Within r2SCAN+rVV10, PtVMoTe6 (space group Cm) is found to have an average volume per atom of 25.4 Å³ per atom.

Within GGA-PBEsol, 3C-SiC (space group F-43m) (+2% biaxial strain in the (111) plane, other dimensions held) is found to have an orientationally averaged effective hole mass (harmonic average) of 0.504 m_e, an E_strained − E_unstrained of 14.53 meV/atom and an avg. in-plane stress (+ = tension) of 11.07 GPa. In the lab, unstrained SiC (3C, F-43m) shows a hole mass of 0.45 m_e.

Within HSE, BaGa2B2O7 (space group R32) is found to have a CBM effective mass of 0.56 m_e.

Within r²SCAN, V2Ta2NiCo6 (space group P3m1, no. 156) is found to have a mean density of states in a window of roughly ±0.4 eV centred on EF of 0.868 states/eV per atom.